Calculated properties

Task: estimate the MACE-MPA-0 (machine-learned potential) result for a 2D sheet of TiSnS4 (-3% in-plane biaxial strain).
Answer: ΔE vs. the undeformed cell 18.43 meV/atom and mean in-plane stress (σ_xx + σ_yy)/2 (negative in compression) -2.850 N/m

Q: What does PBE give for Fe2Pt2Co3 (I4/mmm)?
A: The magnetization M is 1.62 Bohr magnetons per atom.